First-principles data

amorphous indium-zinc oxide (5:1 In:Zn), In atom (bonded to 6 O; 3.86 Å from the defect) at interstitial H (charge -1; as a hydroxyl; nearest metals Zn at 2.5 Å, Zn at 2.6 Å, In at 2.7 Å, In at 2.7 Å and In at 2.8 Å); LAK on r²SCAN geometries (remark: such values missed their lab check, which had only other elements; a learned potential made the glass; it may ionize in a larger cell; metals trap two of the electrons, and in HSE06 such forms are almost never as stable as charge +1); quadrupole coupling C_Q of ¹¹⁵In: 134 MHz
amorphous indium-gallium oxide (2:1 In:Ga), In atom (bonded to 7 O; to 6 O without the defect; 2.86 Å from the defect) at interstitial H (charge -1; as a hydroxyl; nearest metals Ga at 2.4 Å, In at 2.5 Å, In at 2.7 Å, In at 2.7 Å and In at 2.8 Å); r²SCAN (remark: such values missed their lab check, which had only other elements; a learned potential made the glass; metals trap two of the electrons, and in HSE06 such forms are almost never as stable as charge +1); quadrupole coupling C_Q of ¹¹⁵In: 260 MHz; field-gradient asymmetry η: 0.16
amorphous indium-zinc oxide (2:1 In:Zn), In atom (with a share of the trapped electrons; neighbours O at 2.11, 2.21, 2.27 and 2.52 Å; nearest metal In at 2.86 Å; 1.65 Å from the defect) at an O vacancy (charge 0; the missing O was bonded to 3 In and 1 Zn; nearest metals In at 1.6 Å, Zn at 1.8 Å, In at 2.0 Å, In at 2.9 Å and In at 3.7 Å); HSE06 on r²SCAN geometries (remark: such values missed their lab check, which had only other elements; a learned potential made the glass; includes a lasting rearrangement of the glass; the sign means little, as η is near 1); quadrupole coupling C_Q of ¹¹⁵In: -332 MHz; field-gradient asymmetry η: 0.99